{"formula": "K3S6SmTm2", "sg": "#12", "xc": "r2SCAN+rVV10", "volume per atom [Å³ per atom]": 25}
{"formula": "FeSn2Ta6", "sg": "#189", "xc": "r2SCAN", "average net Bader charge per Ta atom [e]": 0.60, "average net Bader charge per Fe atom [e]": -1.41, "average net Bader charge per Sn atom [e]": -1.09}
{"formula": "GaSbTi6", "sg": "#200", "xc": "r2SCAN", "average net Bader charge per Ti atom [e]": 0.59, "average net Bader charge per Ga atom [e]": -1.71, "average net Bader charge per Sb atom [e]": -1.82}
{"formula": "Bi2O13P4", "sg": "#15", "xc": "r2SCAN shifted to the HSE06 gap", "n(0)": 1.74, "electronic dielectric constant": 3.04, "refractive index at 589 nm": 1.77, "long-wavelength refractive-index anisotropy": 0.043, "optical birefringence at 589 nm": 0.046, "Abbe number": 47}
{"formula": "AgLa2Pd4Sn3", "sg": "#115", "xc": "r2SCAN", "dip position in the reflection spectrum [nm]": 440, "dip reflectance [%]": 35}
{"formula": "La3Pd8Zn3", "sg": "C2/m", "xc": "r2SCAN", "reflectance (λ = 450 nm) [%]": 48, "reflectance (λ = 550 nm) [%]": 49, "reflectance (λ = 633 nm) [%]": 51, "reflectance (λ = 650 nm) [%]": 51}
{"formula": "AuCu3Sn", "sg": "#198", "xc": "r2SCAN", "density of states at the Fermi energy [per eV per atom]": 0.39}
{"formula": "Br5FeKTl", "sg": "#15", "xc": "r2SCAN+U+rVV10", "largest sphere-integrated spin magnetic moment [μ_B]": 3.87}
{"formula": "ScTaNbO6", "sg": "P42nm", "xc": "r2SCAN", "largest sphere-integrated spin magnetic moment [μ_B]": 0.43, "energy of the lowest competing magnetic order relative to the lowest altermagnetic order [meV per magnetic atom]": -6.5}
{"formula": "CaGa3Y", "sg": "#63", "xc": "r2SCAN", "dip position in the reflection spectrum [nm]": 420, "dip reflectance [%]": 38}
{"formula": "Br2CePPu", "sg": "#156", "xc": "r2SCAN+rVV10", "magnetisation μ0M [T]": 0.36, "electron spin polarisation at εF [%]": 31}
{"formula": "PdPt2", "sg": "#139", "xc": "r2SCAN", "magnetic Curie temperature [K]": 37, "TMF [K]": 43, "paramagnetic Curie–Weiss temperature [K]": 43, "energy width of the spin-wave spectrum [meV]": 76}
{"formula": "N4SiSnZn2", "sg": "#82", "xc": "r2SCAN", "average Bader volume per Zn atom [Å^3]": 10.7, "average Bader volume per Sn atom [Å^3]": 13.1, "average Bader volume per Si atom [Å^3]": 3.3, "average Bader volume per N atom [Å^3]": 14.1}
{"formula": "AlIn2Se4", "sg": "#121", "xc": "r2SCAN+rVV10", "volume per atom [Å³ per atom]": 28}
{"formula": "CoMn2O24P6V3", "sg": "#1", "xc": "r2SCAN+U", "3d orbital population per Co atom (occupied states)": 7.1, "centroid of the occupied Co 3d PDOS (E_VBM = 0) [eV]": -2.25, "3d orbital population per Mn atom (occupied states)": 5.1, "centroid of the occupied Mn 3d PDOS (E_VBM = 0) [eV]": -2.81, "3d orbital population per V atom (occupied states)": 2.9, "centroid of the occupied V 3d PDOS (E_VBM = 0) [eV]": -4.13}
{"formula": "Cl8KNpSr2", "sg": "#47", "xc": "HSE06", "calculated smallest direct gap [eV]": 3.86}
{"formula": "D03 CrFe3", "xc": "r2SCAN", "interband imaginary permittivity ε″ at 3 eV": 30, "interband imaginary permittivity ε″ at 5 eV": 7.9}
{"formula": "K5SnBi3", "sg": "P21/c", "xc": "r2SCAN+rVV10", "centroid of the occupied Bi 6s PDOS (E_VBM = 0) [eV]": -10.02, "6p orbital population per Bi atom (occupied states)": 4.2, "centroid of the occupied Bi 6p PDOS (E_VBM = 0) [eV]": -1.10}
{"formula": "C3H3IO2", "sg": "Cmce", "xc": "r2SCAN+SOC", "VB spin splitting [meV]": 0.00, "valence-band spin-splitting coefficient α [eV Å]": 0.00, "energy separation of the spin-split conduction bands [meV]": 0.00, "linear spin-splitting coefficient of the conduction band [eV Å]": 0.00}
{"formula": "BiCa2InN", "sg": "#123", "xc": "r2SCAN", "5s orbital population per In atom (occupied states)": 1.4, "indium 5s band centre (filled states only, Fermi level at zero) [eV]": -5.23, "5p orbital population per In atom (occupied states)": 1.5, "indium 5p band centre (filled states only, Fermi level at zero) [eV]": -3.49, "6s orbital population per Bi atom (occupied states)": 1.8, "bismuth 6s band centre (filled states only, Fermi level at zero) [eV]": -11.14}
{"formula": "B5InIr6", "sg": "#12", "xc": "r2SCAN", "Fermi-level DOS projected onto Ir 5d orbitals (per eV per Ir atom)": 0.45, "Fermi-level DOS projected onto In 5s orbitals (per eV per In atom)": 0.21, "Fermi-level DOS projected onto In 5p orbitals (per eV per In atom)": 0.15, "Fermi-level DOS projected onto B 2p orbitals (per eV per B atom)": 0.10}
{"formula": "Au2MgSc2", "sg": "#127", "xc": "r2SCAN", "L*": 81, "CIELAB a*": -1, "CIELAB b*": 4, "C*": 4}
{"formula": "CuF11Pd2", "sg": "#72", "xc": "r2SCAN+rVV10", "Fermi-level DOS projected onto Cu 3d orbitals (per eV per Cu atom)": 0.62, "Fermi-level DOS projected onto Pd 4d orbitals (per eV per Pd atom)": 1.62, "Fermi-level DOS projected onto F 2p orbitals (per eV per F atom)": 0.55}
{"formula": "Ge2Hf3", "sg": "#127", "xc": "r2SCAN", "average Bader volume per Hf atom [Å^3]": 16.6, "average Bader volume per Ge atom [Å^3]": 22.0}
{"formula": "Zr3Fe3CuGe2", "sg": "P-62m", "xc": "r2SCAN", "resistivity × MFP, worst axis [×10⁻¹⁶ Ω m²]": 37.1, "current spin polarisation P [%]": 47}
{"formula": "CCoHfRu2", "sg": "#123", "xc": "r2SCAN", "Fermi-level DOS projected onto Hf 5d orbitals (per eV per Hf atom)": 0.028, "Fermi-level DOS projected onto Co 3d orbitals (per eV per Co atom)": 0.59, "Fermi-level DOS projected onto Ru 4d orbitals (per eV per Ru atom)": 0.26, "Fermi-level DOS projected onto C 2p orbitals (per eV per C atom)": 0.072}
{"formula": "IMnSbSe2", "sg": "#12", "xc": "r2SCAN+rVV10", "Sb–Se nearest-neighbor distance [Å]": 2.61, "Mn–Se nearest-neighbor distance [Å]": 2.64, "Mn–I nearest-neighbor distance [Å]": 2.82}
{"formula": "HfSi2Ti", "sg": "#11", "xc": "r2SCAN", "plasma frequency [eV]": 2.61, "rms Fermi velocity ⟨v_F²⟩^(1/2) [×10⁵ m/s]": 4.36, "product of electrical resistivity ρ and carrier mean free path λ [×10⁻¹⁶ Ω m²]": 32.2, "plasma frequency along the direction where it is lowest [eV]": 2.53, "plasma frequency along the direction where it is highest [eV]": 2.71, "ρ × λ (best axis) [×10⁻¹⁶ Ω m²]": 29.6}
{"formula": "Ca4GaBi", "sg": "C2/c", "xc": "r2SCAN", "volume scaling exponent of the magnetic moment": -0.09, "hydrostatic bulk modulus [GPa]": 26.3}
{"formula": "Ga2Y2Zn3", "sg": "#12", "xc": "r2SCAN", "interband imaginary permittivity ε″ at 3 eV": 15, "interband imaginary permittivity ε″ at 5 eV": 7.8}
{"formula": "Cu4NbPt", "sg": "#216", "xc": "r2SCAN", "volume per atom [Å³ per atom]": 13}
{"formula": "InRhZnZr", "sg": "#216", "xc": "r2SCAN", "density of states at the Fermi energy [per eV per atom]": 0.38}